DFT results

1. trirutile-type nickel antimonate: r²SCAN bulk elastic modulus 203 GPa
2. In4SbS8 (40-1) (space group Cm, #8): GGA-PBEsol surface energy σ 0.1 J/m2
3. Cu2ZnSiTe2S2 (space group C2), (001) surface: r2SCAN+rVV10 surface energy σ 0.7 J/m2
4. Pd7Te (space group Fm-3m), (111) surface: r²SCAN surface energy σ 1.2 J/m2
5. MnRhSb6 (space group C2/m, #12): r²SCAN shear modulus of elasticity 43 GPa, modulus of elasticity in tension 105 GPa
6. Pm2AgHg (space group Fm-3m, #225): r2SCAN+rVV10 bulk elastic modulus 69 GPa
7. Sr3TiNb4O15 (010) (space group Pc, #7): r²SCAN surface energy σ 1.1 J/m2
8. LiGd2RuO6 (100) (space group P21/c, #14): r²SCAN surface energy σ 1.2 J/m2
9. Bi4CdO9 (space group P2/c, #13): r²SCAN ΔHf -1.1 eV per atom
10. CaCu5-type SrCu5 (10-10) (space group P6/mmm, #191): r2SCAN+rVV10 surface energy σ 1.3 J/m2
11. HfZrTc2 (space group Fm-3m, #225): r²SCAN atomic volume 17 A^3/atom
12. Cu4Al7 (space group I4/mmm): r²SCAN atomic volume 14 A^3/atom